Computed values

With DFT-r2SCAN, we obtain for Re substituting for Si (site 2 of 3) in orthorhombic BaSi2 in Pnma (1 in 16) a lattice constant a of 8.862 Å, a lattice constant b of 6.808 Å, a lattice constant c of 11.64 Å, a mean distance from the doped site to its 3 nearest neighbours of 2.555 Å and a change in volume per atom of -0.983 %.
With DFT-HSE06, we obtain for a (11-20) slab of MoNbW4 in P3m1 (thickness t = 4.5 Å) a density of states within about 0.2 eV of the Fermi level of 0.839 states/eV per atom.
Calculations on a neutral Al-site vacancy (VAl) in AlCdCuS3 in Cm (36-atom host supercell, chemical potentials taken from the elemental phases) with GAM (remark: doubtful: it includes the strain energy of another functional's geometry) yield a formation energy of 3.13 eV.
Calculations on Mn substituting for Sb (site 4 of 4) in Sb4Te3 in R-3m (3.12% Mn) with optPBE-vdW (remark: doubtful: the moment doesn't fit the electron count, so bands are partly filled on this k-mesh) yield a calculated gap between filled and empty levels of 0.000 eV.